TiRuCoGa (F-43m), at 2 GPa | DFT-PBEsol | atomic volume 13 A^3/atom
Na2InAlSe4 (I-4) | DFT-HSE06 | crystal density 3.661 g/cm³ | mean nearest-neighbor separation 2.543 angstrom | a-axis length 6.635 angstrom | unit-cell edge length c 10.38 angstrom | ⟨d⟩ from the Na site to its 4 NNs 2.898 angstrom
Hf2ZrN2 (C2/m) | rev-vdW-DF2 | DOS near EF (about ±0.4 eV) 0.429 states/eV per atom
Ti2Co (I4/mcm) | DFT-r2SCAN | formation enthalpy -0.2 eV/atom
Ca3SeC3 (Cmmm), +0.5% uniaxial strain along [010] | PBEsol+D4 | atomic volume 20 A^3/atom
VTa3Nb2C6 (P3m1), on the lattice of HfTa3Nb2C6 | revTPSS | DOS near EF (about ±0.4 eV) 0.401 states/eV per atom
TeSeO6 (R-3), -1.2% uniaxial strain along [0001] | evGW0@r²SCAN | calculated band gap 3.1 eV
SrZnSi2N4 (I-4) | DFT-PBEsol | atomic volume 12 A^3/atom
rhombohedral silver fulminate (AgNCO) | DFT-r2SCAN | calculated band gap 3.3 eV
Ti6C3N2 (C2/m) | DFT-PBEsol | incompressibility 232 GPa
Al2B (R-3m) | DFT-HSE06 | calculated band gap 0.0 eV
RbReCl6 (R-3), -1% biaxial strain in the (10-10) plane | SevenNet-0 (machine-learned potential) (remark: without LO-TO splitting) | highest optical phonon frequency at Γ 329 cm⁻¹
HgZn5S5Se (P3m1) | DFT-PBEsol | hole effective mass (harmonic mean over directions) 0.376 m_0 | Voigt–Reuss–Hill shear modulus 28.94 GPa | Young's modulus (Voigt–Reuss–Hill average) 76.53 GPa | c11 109.9 GPa | c12 54.13 GPa
lithium azide (LiN3) (R-3m) | DFT-HSE06 | crystal density 1.815 g/cm³ | mean nearest-neighbor separation 1.442 angstrom | a-axis length 3.297 angstrom | unit-cell edge length c 14.28 angstrom | ⟨d⟩ from the Li site to its 6 NNs 2.255 angstrom; vs experiment: LiN3 (C2/m): density 1.83 g/cm³ (298 K)
NaLaVO4 (P4/nmm), -1.5% uniaxial strain along [001] | DFT-r2SCAN (remark: not the ground state) | highest spin moment of any atom 0.766 μ_B | E_strain 0.795 meV atom⁻¹ | axial stress under uniaxial loading (tensile positive) -1.333 GPa
NbNiPt (C2/c) | DFT-r2SCAN | a-axis length 4.717 angstrom | b 8.185 angstrom | unit-cell edge length c 4.767 angstrom | crystal density 13.31 g/cm³ | mean nearest-neighbor separation 2.682 angstrom | lattice parameter β (conventional cell) 109.9 °